crystal  space group  system  functional  remark  core-level Te 3d binding-energy shift (relative to the perfect crystal) [eV]  initial-state part of the Te 3d shift (relative to the perfect crystal) [eV]  final-state (screening) part of the Te 3d shift (relative to the perfect crystal) [eV]
zinc-blende cadmium(II) telluride  F-43m, #216  Cd-site Re (Re_Cd), charge +1, atom: Te with 1 Re at 2.60 Å and 3 Cd at 2.93 Å, 2.6 Å from the defect  r2SCAN ΔSCF  such values missed their lab check, which had only other elements  0.58  0.68  -0.10